First-principles data

At the HSE06 level, an interfacial N-vacancy–OH complex at the Si$_3$N$_4$/Si(001) heterojunction (0.1 Å into the Si from interface 1) (remark: one site in one model; the passivant doesn't stay bonded at the defect; not checked against measurements) shows a binding energy (positive if bound) relative to a free OH radical (charge +1 before and after) of 5.71 eV, a binding energy (positive if bound) relative to a free OH radical (charge 0 before and after) of 6.69 eV, a binding energy (positive if bound) relative to a free OH radical (charge -1 before and after) of 4.92 eV, a binding energy (positive if bound) relative to a free OH radical (Fermi level at the VBM of Si) of 6.33 eV, a binding energy (positive if bound) relative to a free OH radical (Fermi level at mid-gap of Si) of 6.69 eV and a binding energy (positive if bound) relative to a free OH radical (Fermi level at the CBM of Si) of 6.36 eV.
At the r2SCAN level, an As dangling bond (backed by three Ga) with added OH near the interface of HfO2 on GaAs(110) (1.1 Å into the GaAs from interface 2, the lower (110) face of GaAs against HfO2) (remark: one site in one model; the site was built around H, so may be tight; a lower structure may be missing; the passivant also bonds to other atoms; its depth differs with its charge; not checked against measurements) shows a binding energy (positive if bound) relative to a free OH radical (charge 0 before and after) of 3.18 eV.
According to HSE06, a regular Si-Si bond with added OH near the interface of Si4O5N2 on Si(001) (1.0 Å into the Si from interface 1) (remark: one site in one model; a lower structure may be missing; the defect moves or rebonds away from this site; not checked against measurements) has a binding energy (positive if bound) relative to a free OH radical (Fermi level at the CBM of Si) of 3.60 eV.
According to HISS, a Si dangling bond (backed by three O) with added OH near the interface of SiO2 on Si0.75Ge0.25(001) strained to Si (3.6 Å into the amorphous SiO2 from interface 2) (remark: one site in one model; the site was built around H, so may be tight; a lower structure may be missing; not checked against measurements) has a binding energy (positive if bound) relative to a free OH radical (charge 0 before and after) of 5.98 eV, a binding energy (positive if bound) relative to a free OH radical (Fermi level at the VBM of Si0.75Ge0.25) of 5.97 eV, a binding energy (positive if bound) relative to a free OH radical (Fermi level at mid-gap of Si0.75Ge0.25) of 5.98 eV and a binding energy (positive if bound) relative to a free OH radical (Fermi level at the CBM of Si0.75Ge0.25) of 5.98 eV.